Calculated properties

When Y2O2BrCl (P4mm) is calculated with DFT (r2SCAN), the r2SCAN high-frequency relative permittivity is 3.76.

When W8Si16H (Pmm2) (nonmagnetic calculation) is calculated with DFT (r2SCAN), the mean atomic volume is 13.0 Å³/atom.

We ran DFT (r2SCAN) on the (10-11) surface of Ti2GaN (P63/mmc) and found that its E_surf is 2.02 J/m2.

We ran hybrid DFT (HSE06) on tin(II) carbonate (SnCO3) (R-3c) and found that its calculated bandgap is 3.93 eV.

We ran DFT (PBEsol) on the Hf3Si5/Si interface with 1/3 ML Al in plane 2 and a doping concentration of 3 × 10²⁰ cm⁻³ and found that its work of separation per unit area is 2.62 J/m2.

When the hydrogen interstitial in GdNi4As2 (gadolinium nickel arsenide) (P4_2/mnm) is calculated with DFT (r2SCAN), the H binding energy (one added atom) is 0.05 eV, the ΔV_rel(H_i) is 3.7 Å³ and the Δμ_tot of the cell upon incorporation of a single H atom is 0.00 μB.

When the (112) face of LaNi2Si2 (lanthanum nickel silicide) (I4/mmm) (nonmagnetic calculation) is calculated with DFT (r2SCAN), the E_surf is 1.43 J/m2.

When Te–Ga in Si (thickness 7 µm, doping 1.5E15 cm-3) is calculated with VASP (PBE, one k-point), the energy of the first level measured from the valence-band edge is 0.836 eV, the E_CBM − E(last level) is 0.318 eV and the dark current density (log10) is -19.6 A/cm².

When the (10-11) face of BaAlSi (barium aluminum silicide) (P6_3/mmc) is calculated with DFT (PBE), the E_surf is 0.76 J/m2.

As measured, InOF (Fddd) has a density of 6.6 g/cm³. We ran r²SCAN+rVV10 on InOF (Fddd) and found that its ρ is 6.63 g/cm3, its formation energy ΔEcp relative to the most competing phases is -17 meV atom⁻¹ and its cohesive energy of the solid is 4.48 eV per atom.

When RbAl(SeO3)2 (R-3m) is calculated with DFT (r2SCAN), the formation energy per atom is -1.69 eV per atom.

When hexagonal UPt3(0001) is calculated with RPBE, the ΔE_H (RPBE) is -0.15 eV, the ΔE_CO* (RPBE) is -0.73 eV and the RPBE-calculated ΔE_ads(H) − ΔE_ads(CO) is 0.59 eV.

We ran VASP (PBEsol with hybrid band edges) on magnesium-doped GaN with a dopant concentration of 10^17 cm⁻³, annealed at 800 °C after growth at 1250 °C, an anion share of 0.9 and a hydrogen partial pressure of 10^−2 bar (remark: hydrogen from H2 or its compound with the anion, whichever gives it the lower chemical potential) and found that its acceptor level above the valence band maximum is 0.529 eV.

We ran DFT (PBE) on the (111) surface of MgCd (Pmma) and found that its E_surf is 0.57 J/m2.

When fluorite-type lutetium dihydride(110) is calculated with DFT (PBE), the E_surf is 1.24 J/m2.

When the (0001) face of CsNi4S4 (cesium nickel sulfide) (R-3m) (nonmagnetic calculation) is calculated with DFT (PBE), the work function φ is 1.08 eV.